Calculated properties

Q: What does rev-vdW-DF2 with spin-orbit coupling give for a 3-layer stack of GaS in AbbA BaaB AbbA stacking (sites lettered from the bottom, anions in capitals) (remark: not checked against measurements)?
A: The mean on-site electrostatic potential of layer 2 with respect to that of layer 1 (layers labeled from the bottom) is 7.6 mV and the mean on-site electrostatic potential of layer 3 with respect to that of layer 2 (layers labeled from the bottom) is -7.6 mV.

Q: What does DD-r2SCAN give for Ge on Zr's site in monoclinic ZrO2 [P21/c] (net spin 1 μB at charge -1 and 0 μB at charge -2) (remark: one charge is never the lowest (negative U); such values missed their lab check)?
A: The Franck–Condon shift dFC in charge state -1, from the geometry of charge state -2 is 1.20 eV, the Huang–Rhys factor for lattice relaxation after the charge-state change -2 → -1, evaluated in charge state -1 is 22, the energy of the effective phonon mode at charge -1, 1D configuration coordinate for the -1/-2 transition is 50 meV, the Franck–Condon shift dFC in charge state -2, from the geometry of charge state -1 is 1.15 eV, the Huang–Rhys factor for lattice relaxation after the charge-state change -1 → -2, evaluated in charge state -2 is 22 and the energy of the effective phonon mode at charge -2, 1D configuration coordinate for the -1/-2 transition is 46 meV.

Task: estimate the hybrid DFT (HSE06) result for an Al–vacancy defect pair (Al_Zn–Va_In) in InGaZnO4 [P2/m] (cation-ordered cell, minimum-energy defect configuration for every charge state) (remark: not checked against measurements).
Answer: relaxation volume of the defect with charge -1, electron chemical potential at the VBM -3.5 Å³ and trace of the relaxation volume tensor for q = -1, EF at the CBM -7.2 Å³

Task: estimate the RPBE ΔSCF on r2SCAN+rVV10 geometries result for a Cl atom (bonded to B) of intact adsorbed BCl3 on adsorbate-free Ir (111) facet (adsorbate coverage of 0.98 per nm²) (remark: not checked against measurements; at best metastable, as a reacted form is lower).
Answer: Cl 2p3/2 CLS vs. B-bonded Cl in gas-phase BCl3 (WF of the adsorbate-free surface added) -2.87 eV

Q: What does hybrid DFT (HSE06) give for Ta on Si's site in diamond cubic Si [Fd-3m]?
A: The nearest-neighbour distance dNN of Ta (neighbour: Si), charge +1 is 2.46 angstrom, the off-center displacement of Ta (charge state +1) is 0.82 angstrom, the nearest-neighbour distance dNN of Ta (neighbour: Si), charge 0 is 2.48 angstrom, the off-center displacement of Ta (charge state 0) is 0.18 angstrom, the nearest-neighbour distance dNN of Ta (neighbour: Si), charge -1 is 2.46 angstrom and the off-center displacement of Ta (charge state -1) is 0.07 angstrom.

Q: What does ωB97M-V//r2SCAN+rVV10 give for the reaction SnH3* + F* → Sn vacancy + SnH3F(g) at a top Sn atom (originally bonded to 5 O and 1 F) on fluorinated rutile SnO2(110) surface with F coverage of 9.3 nm⁻² (cell area 1.29 nm²) (remark: not checked against measurements; a state may be metastable; sensitive to the slab's thickness)?
A: The E_des of the etch product is 1.78 eV.

Task: estimate the harmonic free energies on RPBE//rev-vdW-DF2 result for adsorbed layer of H atoms on Si/Ti-terminated Ti5Si3(0001) (A = 1.44 nm²) (remark: not checked against measurements; rough, and ignores reactions).
Answer: coverage in equilibrium with 10 Pa of H2 at 200 °C 2.1 per nm², coverage in equilibrium with 10 Pa of H2 at 300 °C 2.1 per nm² and coverage in equilibrium with 10 Pa of H2 at 400 °C 2.1 per nm²

Q: What does DFT (r2SCAN) give for the hcp Ru(0001) / 7.2 N atoms per nm² / CsCl-type RuAl(110) junction (listed from the bottom up, matched at 15:8 surface cells, strained by up to 2%, close-packed rows parallel) (remark: this method missed its lab check; an idealized interface; it has moments that may be an artifact; a lower structure may exist)?
A: The minimum work of separation is 3.15 J m-2.

Q: What does ωB97M(2) with measured sublimation enthalpies and rev-vdW-DF2's formation energy of the solid give for Ni2Si deposition via 2 Ni(CO)4(g) + 3 SiH2Cl2(g) → Ni2Si(s) + 2 SiHCl3(g) + 8 CO(g) + 2 H2(g) (remark: the same calculation in ωB97M-V missed its lab check)?
A: The reaction enthalpy at 298 K is 6.13 eV.

Q: What does LAK on r2SCAN geometries give for an O atom (bonded to 2 Ga and 1 Zn; 2.72 Å from the defect) at interstitial H (charge -1; as H on metal; nearest metals Ga at 1.6 Å, Ga at 2.9 Å, Ga at 3.1 Å, In at 3.2 Å and In at 3.2 Å) in amorphous In-Ga-Zn oxide (In:Ga:Zn = 1:4:1) (remark: such values missed their lab check; a learned potential made the glass; usually not the lowest form at this charge; includes a lasting rearrangement of the glass)?
A: The ¹⁷O quadrupolar coupling constant C_Q is 4.08 MHz.

Task: estimate the HISS result for H interstitial in amorphous Ga-Zn-O (Ga:Zn = 5:1) (site mean, EF set to the CBM, μ = ½E(H2)) (remark: a learned potential made the glass; not checked against measurements).
Answer: formation energy of the defect in the +1 charge state 0.38 eV and formation energy E_f of the -1 charge state (-1 state restricted to the hydride) 0.21 eV

Task: estimate the rev-vdW-DF2 result for solid Cu(C5H2F7N2)2 (C5H2F7N2 has SMILES N=C(C(F)=C([NH-])C(F)(F)F)C(F)(F)F) (molecular crystal, SG P21/c, 4 f.u./primitive cell) (remark: this method missed its lab check on differences between like compounds; this functional's sublimation energies depend on the pseudopotentials).
Answer: magnitude of the static lattice energy (vibrations neglected) 116.7 kJ mol⁻¹, ΔH_subl at 298 K (est., static energy less 2RT) 111.8 kJ mol⁻¹, E(unrelaxed isolated molecule) − E(crystal per molecule) 126.7 kJ mol⁻¹ and molecular relaxation energy (gas-phase minimum minus isolated molecule at its crystal geometry) -9.9 kJ mol⁻¹

Q: What does r2SCAN+rVV10 give for a C atom (bonded to 3 H and C) of intact adsorbed acetic acid on fluorinated monoclinic HfO2(-111), with 18.3 F per nm² (coverage 0.76 per nm²) (remark: the surface is metastable, as it has a lower form; a bond of the surface opens)?
A: The length of the C–H bond is 1.09 angstrom, the carbon–carbon bond length is 1.48 angstrom and the z − z(top heavy atom of the adsorbate-free surface) is 2.0 angstrom.

Task: estimate the LAK on r2SCAN geometries result for an O atom (bonded to 3 Ga; 2.89 Å from the defect) at an O vacancy holding one H (charge -1; as H on metal; the missing O was bonded to 1 In, 2 Ga and 1 Zn; nearest metals Ga at 1.6 Å, In at 1.8 Å, Ga at 2.1 Å, Zn at 2.6 Å and Zn at 3.6 Å) in a-In–Ga–Zn–O with cation ratio In:Ga:Zn = 1:2:1 (remark: such values missed their lab check; a learned potential made the glass; metals trap two of the electrons, and in HSE06 such forms are almost never as stable as charge +1).
Answer: ¹⁷O quadrupolar coupling constant C_Q 5.38 MHz

Task: estimate the RPBE on rescaled r2SCAN geometries result for a free-standing 0.69 nm thick (100) film of NbAs [I41md] (4 atomic layers) (remark: not checked against measurements).
Answer: formation energy per atom relative to the parent bulk crystal at 0 K 0.631 eV atom⁻¹ and (E − E_bulk)/A at 0 K (A the nominal surface area) 1.95 J m-2

Q: What does DFT (r2SCAN) give for a Zn atom (bonded to 5 O at 2.01 to 2.15 Å) in a-In–Ga–Zn–O with cation ratio In:Ga:Zn = 2:1:1 (quenched structure 1, no defects) (remark: such values missed their lab check; a learned potential made the glass)?
A: The electric quadrupole interaction constant C_Q(⁶⁷Zn) is -8.5 MHz and the quadrupolar asymmetry is 0.75.

Q: What does ωB97M-V//ωB97X-D3(BJ) give for the gas-phase dissociation Re(O)Me⁻ → ReO⁻ + CH3 (remark: not checked against measurements; a ground state's spin is unsure)?
A: The dissociation energy at 0 K is 2.80 eV.

Q: What does optB88-vdW//rev-vdW-DF2 give for the reaction Ru(acac)3* → Ru(CH3C(O)CHC(CH2)O)(acac)2* + H* on Ru(0001) precovered with 12.6 Si per nm² (1.59 nm² cell, acac: acetylacetonate) (remark: the same calculation in rev-vdW-DF2 missed its lab check on clean surfaces' barriers; the surface itself rearranges; an adsorbed state may be short-lived; the layer has a lower arrangement that the search missed; the barrier may be far too high, as the path may not begin at the reactant's lowest pose; the layer rearranges into a lower form than its reference; the search may have missed a lower arrangement of the layer; only an estimate, as no saddle converged)?
A: The forward activation barrier from the adsorbed reactant is 0.51 eV.

Task: estimate the DFT (r2SCAN) result for Cu dissolved in VN [P-6m2] (element-rich limits at μi = μi(pure element) or where a vacancy formation energy reaches zero, other compounds neglected) (remark: this method missed its lab check; this route is in doubt).
Answer: activation energy for V-vacancy-mediated diffusion at equilibrium under V-rich conditions, referenced to the most stable site 6.58 eV, equilibrium activation energy Q for diffusion via N vacancies in the V-rich limit, measured from its lowest-energy site 4.97 eV, equilibrium activation energy Q for diffusion via V vacancies in the N-rich limit, measured from its lowest-energy site 3.87 eV and activation energy for N-vacancy-mediated diffusion at equilibrium under N-rich conditions, referenced to the most stable site 13.10 eV

Q: What does rev-vdW-DF2//r2SCAN+rVV10 give for iPrOH adsorbed on bare AlN(10-10) (coverage 1.08 per nm², reacted: split into C3H7O (on Al) and H (on N), 1 O-H bond opened) (remark: not checked against measurements; other products may be lower)?
A: The reactive adsorption energy E_ads vs. gas-phase adsorbate (more negative = stronger binding) is -3.05 eV.

Task: estimate the HSE06 on r2SCAN geometries result for a Zn atom (bonded to 4 O at 1.93 to 2.07 Å) in a-In–Ga–Zn–O with cation ratio In:Ga:Zn = 1:3:6 (quenched structure 1, no defects) (remark: such values missed their lab check; a learned potential made the glass).
Answer: electric quadrupole interaction constant C_Q(⁶⁷Zn) -18.2 MHz

Task: estimate the r2SCAN+rVV10//rev-vdW-DF2 result for the reaction CH2NCH* → CH2NC* + H* on Si-terminated NiSi2(111) (remark: the same calculation in rev-vdW-DF2 missed its lab check; the surface itself rearranges).
Answer: forward activation barrier from the adsorbed reactant 1.28 eV

Q: What does DFT (PBEsol) give for Cu at an interstitial site in alpha-Al2O3 (charge state +1) (remark: rough, as an atom is too loosely held to be harmonic)?
A: The force constant k of the Cu–O stretch (6 nearest O atoms) is 4.3 eV/Å² and the force constant k of the Cu–Al stretch (2 nearest Al atoms) is 8.9 eV/Å².

Task: estimate the ωB97M-V/SMD//B3LYP-D4 result for the aqueous cleavage of the Ge-F bond of [GeF5-F]²⁻ by water (helped by HF) (dissociative route in 1 M etchant with 3 extra explicit solvent waters) (remark: this method missed its lab check; continuum solvation is poor at so high a charge).
Answer: ΔE_elec of the reactant complex vs. separated reactants -50.9 kJ mol⁻¹, electronic energy of the first transition state relative to the separated reactants (Ge-F breaks and H transfer) 31.1 kJ/mol, electronic energy of the intermediate relative to the separated reactants (with the bond broken and nothing in its place) 27.7 kJ/mol and product complex (PC) electronic energy relative to infinitely separated reactants -34.2 kJ mol⁻¹